First-principles data

compound	space group	case	functional	remark	result
HfZr4S3Se7	P3m1	+3% uniaxial strain along [11-20], other dimensions held	HSE06+D3(BJ)	-	calculated Eg 1.11 eV
ordered BeS0.5Se0.5	I-42d, no. 122	under 12 GPa pressure	SevenNet-l3i5 (machine-learned potential)	-	atomic volume 14.1 Å^3/atom
As1 O6 Sb1 Sc2	R3m, no. 160	-1.6% biaxial strain parallel to (10-10)	DFT-PBEsol	-	atomic volume 14.2 Å^3/atom
ordered In0.25Al0.75P0.75Sb0.25	P3m1, no. 156	-	DFT-PBEsol	-	calculated Eg 0.33 eV
Ga2 In1 P3	Imm2, no. 44	-	DFT-HSE06	-	calculated lowest direct bandgap 2.170 eV
ordered HgS0.5Te0.5	I-42d, no. 122	-	DFT-PBEsol	-	lowest optical phonon frequency at Γ (imaginary shown as negative) 20.87 1/cm
Cl6 Cs1 V1	C2/m, no. 12	-	PET-OMat-S (machine-learned potential)	-	formation energy -1.47 eV per atom
C2 N4 Nb1 Ta4 Zr1	Cm, no. 8	-	MACE-MPA-0 (machine-learned potential)	-	arithmetic mean of the Voigt and Reuss shear moduli 91.09 GPa; VRH Young's modulus 244.3 GPa; highest zone-center phonon frequency of the computed cell 554.4 1/cm; excess enthalpy over a mechanical mixture of Pm Ta2NbCN2 and Pm Ta2ZrCN2 -0.423 meV/atom; Poisson's ratio (Voigt–Reuss–Hill average) 0.341; polycrystalline P-wave velocity 5.752 km s⁻¹
Bi1 O2 S1 Sc1	P4mm, no. 99	-	DFT (LDA)	-	hole conductivity effective mass (directional harmonic mean) 0.633 m0; arithmetic mean of the Voigt and Reuss shear moduli 26.74 GPa; VRH Young's modulus 74.04 GPa; elastic modulus C11 189.4 GPa; elastic modulus C12 84.47 GPa
Sr2Zn3Al4Si	P-4m2	-	DFT-PBEsol	-	atomic volume 20.0 Å^3/atom
Nb6 Ta1 Zn1	I4/mmm, no. 139	-	DFT-PBEsol	doubtful	phonon resistivity ρph perpendicular to c at T = 300 K 60.28 μΩ cm; c-axis resistivity due to electron-phonon scattering at 300 K 97.76 μΩ cm; total EPC strength λ 1.407; electron mean free path λ (300 K) 1.341 nm
Pd1 W3	Pm-3n, no. 223	-	DFT-PBEsol	without LO-TO splitting	top zone-centre optical mode 248 1/cm